DFT results

When Y2Ru3Zn (R-3m) is calculated with DFT-r2SCAN, the elastic constant (C11) is 223 GPa, the elastic constant (C12) is 138 GPa, the elastic constant (C13) is 89.3 GPa, the elastic constant (C33) is 216 GPa, the elastic constant (C44) is 35.1 GPa and the elastic constant (C14) is 8.7 GPa.
When ScVFe (Imma) is calculated with DFT-r2SCAN, the elastic constant (C11) is 187 GPa, the elastic constant (C12) is 43.2 GPa, the elastic constant (C13) is 72.1 GPa, the elastic constant (C22) is 220 GPa, the elastic constant (C23) is 61.0 GPa and the elastic constant (C33) is 143 GPa.
When MnSn₃Te₄ (Cmmm) is calculated with r2SCAN+rVV10, the elastic constant (C11) is 87.4 GPa, the elastic constant (C12) is 9.6 GPa, the elastic constant (C13) is 49.0 GPa, the elastic constant (C22) is 126 GPa, the elastic constant (C23) is 12.2 GPa and the elastic constant (C33) is 85.7 GPa.
When LiFeSi₂O₆ pyroxene (C2/c) is calculated with r2SCAN+U, the elastic constant (C44) is 78.5 GPa, the elastic constant (C55) is 71.5 GPa, the elastic constant (C66) is 69.7 GPa, the elastic constant (C15) is 26.3 GPa, the elastic constant (C25) is 9.2 GPa and the elastic constant (C35) is -7.3 GPa.
We ran r2SCAN+rVV10 on La₆BiS₄ (Cmcm) and found that its elastic constant (C44) is 22.7 GPa, its elastic constant (C55) is 34.1 GPa and its elastic constant (C66) is 54.1 GPa.
When CaCu₂In₂ (C2/m) is calculated with DFT-r2SCAN, the elastic constant (C44) is 37.2 GPa, the elastic constant (C55) is 21.2 GPa, the elastic constant (C66) is 17.9 GPa, the elastic constant (C15) is -3.1 GPa, the elastic constant (C25) is 6.4 GPa and the elastic constant (C35) is -16.9 GPa.
When C13H15BrO3 (P21) is calculated with r2SCAN+rVV10, the elastic constant (C11) is 19.9 GPa, the elastic constant (C12) is 9.2 GPa, the elastic constant (C13) is 9.9 GPa, the elastic constant (C22) is 15.4 GPa, the elastic constant (C23) is 10.0 GPa and the elastic constant (C33) is 19.6 GPa.
When marcasite-type FeP₂ is calculated with DFT-r2SCAN, the elastic constant (C11) is 447 GPa, the elastic constant (C12) is 80.9 GPa, the elastic constant (C13) is 121 GPa, the elastic constant (C22) is 487 GPa, the elastic constant (C23) is 30.5 GPa and the elastic constant (C33) is 325 GPa.
When C14H18Cl2N2Pd (P-1) is calculated with r2SCAN+rVV10, the elastic constant (C24) is -1.3 GPa, the elastic constant (C25) is 0.6 GPa, the elastic constant (C26) is 0.1 GPa, the elastic constant (C34) is 3.5 GPa, the elastic constant (C35) is 1.6 GPa and the elastic constant (C36) is -1.0 GPa.
When Sr₂IrAgC (P4/mmm) is calculated with DFT-r2SCAN, the elastic constant (C11) is 114 GPa, the elastic constant (C12) is 20.2 GPa, the elastic constant (C13) is 19.7 GPa, the elastic constant (C33) is 356 GPa, the elastic constant (C44) is 16.6 GPa and the elastic constant (C66) is 22.5 GPa.
We ran r2SCAN+rVV10 on PrAuBi₂ (P4/nmm) and found that its elastic constant (C11) is 102 GPa, its elastic constant (C12) is 47.5 GPa, its elastic constant (C13) is 60.6 GPa, its elastic constant (C33) is 84.6 GPa, its elastic constant (C44) is 26.0 GPa and its elastic constant (C66) is 34.5 GPa.
When Ca₂Fe₃O₈ (P1̄) is calculated with r2SCAN+U, the elastic constant (C11) is 209 GPa, the elastic constant (C12) is 110 GPa, the elastic constant (C13) is 71.6 GPa, the elastic constant (C22) is 195 GPa, the elastic constant (C23) is 77.7 GPa and the elastic constant (C33) is 194 GPa.